HSE06 hybrid DFT predicts that Ru in an interstitial position in baddeleyite-type hafnium dioxide (charge -1, spin 1/2, about C1 symmetry, nucleus: Hf with 7 O at 2.11 to 2.29 Å and 1 Ru at 2.72 Å, 2.72 Å from the atom with the most spin) (remark: hardly checked against measurements for such a metal; this charge is never the stable one; the isotropic part lacks core polarization) has a smallest-magnitude principal value of the ¹⁷⁷Hf hyperfine tensor of -6.33 MHz, a hafnium-177 hyperfine interaction tensor eigenvalue with the middle absolute value of -6.60 MHz and a ¹⁷⁷Hf HFC principal value Aii (greatest in magnitude) of -7.93 MHz.

HSE06 hybrid DFT predicts that a vacancy of O next to a vacancy of Zr in HfZrO4 (Pc) (polar orthorhombic phase, Hf and Zr in alternate (001) planes, charge -3, spin 1/2, on the O site with 1 Hf and 2 Zr at a mean 2.11 Å, about C1 symmetry, nucleus: Hf with 6 O at 2.02 to 2.22 Å, 3.53 Å from the atom with the most spin) (remark: the isotropic part lacks core polarization) has a smallest-magnitude principal value of the ¹⁷⁷Hf hyperfine tensor of 180 MHz, a hafnium-177 hyperfine interaction tensor eigenvalue with the middle absolute value of 184 MHz and a ¹⁷⁷Hf HFC principal value Aii (greatest in magnitude) of 211 MHz.

HSE06 hybrid DFT predicts that B replacing Si in hafnon (hafnium orthosilicate) (charge 0, spin 1/2, about Cs symmetry, nucleus: Hf with 8 O at 2.08 to 2.37 Å, 2.37 Å from the atom with the most spin) (remark: the isotropic part lacks core polarization) has a smallest-magnitude principal value of the ¹⁷⁷Hf hyperfine tensor of -9.37 MHz, a hafnium-177 hyperfine interaction tensor eigenvalue with the middle absolute value of -9.64 MHz and a ¹⁷⁷Hf HFC principal value Aii (greatest in magnitude) of -11.0 MHz.

HSE06 hybrid DFT predicts that the Hf-vacancy pair (Hf_In–v_Ga) in indium gallium zinc oxide (No. 10) (Ga and Zn ordered in rows, charge -1, spin 1/2, on the In site with 6 O at a mean 2.19 Å, about C1 symmetry, nucleus: Hf with 7 O at 1.97 to 2.41 Å, part of the defect, 4.5 Å from the atom with the most spin) (remark: the isotropic part lacks core polarization) has a smallest-magnitude principal value of the ¹⁷⁷Hf hyperfine tensor of -0.15 MHz, a hafnium-177 hyperfine interaction tensor eigenvalue with the middle absolute value of -0.27 MHz and a ¹⁷⁷Hf HFC principal value Aii (greatest in magnitude) of -0.34 MHz.